Computed values

CCSD(T)-corrected RPA+rSE//r²SCAN+rVV10 run on atomic O adsorbed on α-quartz SiO2(0001) with 9.7 geminal silanols per nm², coverage 0.70 per nm² (remark: not checked against measurements; at best metastable, as a reacted form is lower in r2SCAN+rVV10; a bond of the surface opens) finished: adsorption energy (negative if bound) = -0.94 eV
r²SCAN+rVV10 run on TaCl₅ on the Si(100)-(2×1):F surface, one F on every dimer atom, coverage 0.85 per nm², intact (remark: not checked against measurements) finished: adsorption energy (negative if bound) = -0.76 eV
r²SCAN+rVV10//rev-vdW-DF2 run on MoO2I adsorbed on Mo(110) (remark: the same calculation in rev-vdW-DF2 missed its lab check; a bond is so stretched that an adsorbate may be little more than its pieces; some starts fell apart, so it may be short-lived) finished: adsorption energy (negative if bound) = -6.76 eV, formation energy (against Mo(s), HI(g), H2O(g) and H2(g)) = -4.86 eV
r²SCAN+rVV10 run on C2H4 adsorbed on amorphous HfO2 with 6.7 OH per nm², coverage 0.84 per nm², intact (remark: not checked against measurements; one small patch, and a learned potential made the glass) finished: adsorption energy (negative if bound) = -0.50 eV
r²SCAN+rVV10//rev-vdW-DF2 run on Ir(EtCp)(cod) adsorbed on Ir(211), cod: 1,5-cyclooctadiene (remark: the same calculation in rev-vdW-DF2 missed its lab check) finished: adsorption energy (negative if bound) = -5.14 eV, formation energy (against Ir(s), CH4(g) and H2(g)) = 12.13 eV
ωB97M-V//r²SCAN+rVV10 run on Cl₂/α-Al₂O₃(0001) (clean surface), coverage 0.73 per nm², intact (remark: not checked against measurements; at best metastable, as a reacted form is lower in r2SCAN+rVV10) finished: adsorption energy (negative if bound) = -0.37 eV
HSE06-D3//r²SCAN+rVV10 run on SiH3(NMe2) adsorbed on β-Si3N4(0001) with 6.0 F and 6.0 NH per nm², coverage 0.67 per nm², intact (remark: not checked against measurements) finished: adsorption energy (negative if bound) = -0.57 eV
rev-vdW-DF2 run on RuCl₃ on Ru(0001) (remark: this method missed its lab check; some starts fell apart, so it may be short-lived) finished: adsorption energy (negative if bound) = -5.29 eV, formation energy (against Ru(s), HCl(g) and H2(g)) = -2.56 eV